* rhombohedral Al3B2As5 (R3m, rhombohedral), under biaxial strain of +2.4% in the (10-10) plane, other dimensions fixed: DFT-r2SCAN computed minimum vertical band gap 0.652 eV
* TiP2O6F2 (P-3m1), +1.5% biaxial strain in the (0001) plane: HSE06+D3 computed minimum vertical band gap 3.993 eV, strain energy 4.372 meV per atom, average in-plane normal stress (+ tensile, − compressive) 3.809 GPa
* MgPb3SnTe5 (R3m): r2SCAN+SOC computed minimum vertical band gap 0.188 eV
* trigonal AlGeO3 (P-31m, trigonal), at p = 10 GPa: evGW0@PBEsol computed minimum vertical band gap 7.005 eV